Computed values

With LAK on r2SCAN geometries, we obtain for an In atom (neighbours O at 2.14, 2.14, 2.17, 2.20 and 2.23 Å; nearest metal Zn at 3.13 Å; 2.63 Å from the defect) at interstitial H (charge +1; as a hydroxyl; nearest metals Ga at 2.3 Å, Ga at 2.4 Å, In at 2.6 Å, Ga at 3.0 Å and Ga at 3.0 Å) in amorphous InGaZnO4 (cooled at 3 K/ps) (remark: such values missed their lab check, which had only other elements; a learned potential made the glass) a nuclear quadrupole interaction constant C_Q(¹¹⁵In) of 203 MHz and an EFG asymmetry parameter η of 0.43.